Calculated properties

Task: estimate the HSE06 result for Sc2GeC (R3m).
Answer: c13 33.15 GPa, c33 257.9 GPa, c44 50.04 GPa, Hill-averaged Poisson ratio 0.232, longitudinal acoustic velocity (polycrystalline average) 6.777 km s⁻¹ and v_t (polycrystal) 4.004 km s⁻¹

Task: estimate the PBEsol result for HfZrInGa (P4mm).
Answer: c13 78.04 GPa, c33 180.4 GPa, c44 83.20 GPa, Drude plasma energy ħω_p averaged over directions 4.730 eV, ω_p (basal plane) 5.394 eV and ħω_p,c 2.986 eV

Task: estimate the PBEsol result for PbCaF4 (I41/amd).
Answer: c13 51.78 GPa, c33 126.8 GPa, c44 25.38 GPa, Hill-averaged Poisson ratio 0.335, longitudinal acoustic velocity (polycrystalline average) 4.501 km s⁻¹ and v_t (polycrystal) 2.242 km s⁻¹

Q: What does PBEsol give for CsLiZnO2 (P3m1)?
A: The c13 is 33.69 GPa, the c33 is 155.0 GPa, the c44 is 30.46 GPa, the Hill-averaged Poisson ratio is 0.264, the longitudinal acoustic velocity (polycrystalline average) is 4.756 km s⁻¹ and the v_t (polycrystal) is 2.693 km s⁻¹.

Task: estimate the PBEsol result for NaAlVO4 (I-4).
Answer: c13 35.54 GPa, c33 46.21 GPa, c44 21.89 GPa, maximum atom-resolved spin moment 0.770 Bohr magnetons, Hill-averaged Poisson ratio 0.314 and longitudinal acoustic velocity (polycrystalline average) 5.019 km s⁻¹

Q: What does rVV10 give for Sr2TeI2 (P-3m1)?
A: The c13 is 13.49 GPa, the c33 is 25.02 GPa, the c44 is 9.10 GPa and the Hill-averaged Poisson ratio is 0.290.

Task: estimate the PBEsol result for In5Ga2P7 (R3m).
Answer: c13 39.43 GPa, c33 138.7 GPa, c44 31.34 GPa, Hill-averaged Poisson ratio 0.282, Vickers hardness predicted by an empirical model 5.398 GPa and longitudinal acoustic velocity (polycrystalline average) 5.050 km s⁻¹

Q: What does PBEsol give for MgZr2Sn (P4/mmm)?
A: The c13 is 75.39 GPa, the c33 is 132.2 GPa, the c44 is 80.03 GPa, the Drude plasma energy ħω_p averaged over directions is 4.760 eV, the ω_p (basal plane) is 4.975 eV and the ħω_p,c is 4.296 eV.

Q: What does PBEsol give for CsCdP (P4/nmm)?
A: The c13 is 12.29 GPa, the c33 is 23.41 GPa, the c44 is 13.00 GPa, the Hill-averaged Poisson ratio is 0.206, the longitudinal acoustic velocity (polycrystalline average) is 2.870 km s⁻¹ and the v_t (polycrystal) is 1.746 km s⁻¹.

Task: estimate the PBEsol result for Y2AgCu (P4/mmm).
Answer: c13 61.75 GPa, c33 108.5 GPa, c44 37.94 GPa, Drude plasma energy ħω_p averaged over directions 4.968 eV, ω_p (basal plane) 4.943 eV and ħω_p,c 5.016 eV

Q: What does PBEsol give for LaPbO2Cl (I4mm)?
A: The c13 is 16.23 GPa, the c33 is 32.08 GPa, the c44 is 12.81 GPa, the Hill-averaged Poisson ratio is 0.252, the longitudinal acoustic velocity (polycrystalline average) is 3.117 km s⁻¹ and the v_t (polycrystal) is 1.794 km s⁻¹.

Q: What does PBEsol give for La2Co2PbSi (P4mm)?
A: The c13 is 44.11 GPa, the c33 is 93.41 GPa, the c44 is 12.55 GPa, the maximum atom-resolved spin moment is 0.572 Bohr magnetons, the Hill-averaged Poisson ratio is 0.325 and the longitudinal acoustic velocity (polycrystalline average) is 3.513 km s⁻¹.